Calculated properties

cyclo[CCH2CH2CCHCH2CH2CH] adsorbed on Ir(211); rev-vdW-DF2; minimum adsorbate–surface C–Ir distance: 2.06 angstrom; r$_{max}$(C–C), adsorbate-internal bonds: 1.55 angstrom